r²SCAN predicts that S on C's site at the C core of the 90° Shockley partial in SiC (F-43m) (Burgers vector 1/6⟨112⟩, line along ⟨110⟩, glide plane (111), core structure: glide set, with the double-period reconstruction, one defect per 12.3 Å of line) (remark: this method missed its lab check in Si) has a defect–dislocation binding energy at EF = EV + 0.52 eV, positive for attraction of 0.90 eV and a defect–dislocation binding energy at EF = EV + 1.72 eV, positive for attraction of 2.09 eV.
r²SCAN gives Mn on Si's site at the perfect screw dislocation in Si (Fd-3m) (Burgers vector 1/2⟨110⟩, line along ⟨110⟩, core structure: glide set, reconstructed with a double period, one defect per 15.4 Å of line) (remark: this method missed its lab check) a defect–dislocation binding energy at EF = EV + 0.21 eV, positive for attraction of 1.38 eV and a defect–dislocation binding energy at EF = EV + 0.57 eV, positive for attraction of 1.32 eV.